1. W2N (P63/mmc): r²SCAN main component V_zz of the nitrogen EFG tensor 0.71 10²¹ V/m², EFG asymmetry parameter η at N 0.00, highest ¹⁴N NQR frequency 0.262 MHz
2. ZrLi2N2 (P-3m1): r²SCAN main component V_zz of the nitrogen EFG tensor 0.45 10²¹ V/m², EFG asymmetry parameter η at N 0.00, ¹⁴N nuclear quadrupole coupling constant 0.221 MHz